DFT results

crystal  symmetry  case  functional  remark  result  experiment
MnRh₅  Cmmm  -  MACE-MPA-0 (machine-learned potential)  -  ΔEf -0.09 eV/atom  -
xenon  P6₃/mmc  8 GPa  r²SCAN+D3(BJ)  -  computed energy gap 6.80 eV  Xe (solid) at ambient pressure: band gap 9.28 eV (ionization to conduction band bottom)
orthorhombic indium orthovanadate  -  -  DSH  -  computed energy gap 6.41 eV  -
Zr₄Ir₂Co  R3̄m  under biaxial strain of +2% in the (0001) plane, other dimensions fixed  r2SCAN  -  average DOS within approximately ±0.2 eV of the Fermi level 0.523 states/eV per atom; spin polarisation near the Fermi level 30.53 %; highest spin moment of any atom 1.566 μ_B  -
TiAu2In  P4/mmm  -  SevenNet-l3i5 (machine-learned potential)  doubtful: it relaxed to a cell whose proportions differ from the given one's by over 8%  G_VRH 14.65 GPa; Young's modulus E in the Hill approximation 42.13 GPa; c11 124.7 GPa; c12 110.0 GPa; c13 100.3 GPa; c33 150.2 GPa  -
RbK₄CuSb₂  R3̄m  -  AK13  doubtful  direction-averaged hole mass mh (harmonic mean) 2.034 m₀  -
MgHg₂S₃  Cm  -  HSE06  -  ΔEf -0.68 eV/atom  -
TaSn₃S₈  P3̄m1  -  r²SCAN+D3(BJ)  -  cell volume per atom 22.0 A^3/atom  -
ordered AuAl₀.₅In₀.₅S₂  P222₁  constrained to the Au₂ScInS₄ lattice  PBEsol  -  average nearest-neighbor distance ⟨dNN⟩ 2.370 Å; mean distance d_avg of the 4 nearest atoms from the Al site 2.305 Å  -
Cr₄CP₃  C2  12 GPa  PET-MAD-S 1.6 (machine-learned potential)  -  cell volume per atom 10.3 A^3/atom  -
IrAsTe  Pca2₁  -2.25% uniaxial strain parallel to [010]  optB88-vdW  -  computed lowest direct bandgap 1.332 eV  -
Co₃Pt₃Cu  Cm  -  PET-OMat-S (machine-learned potential)  -  cell volume per atom 13.3 A^3/atom  -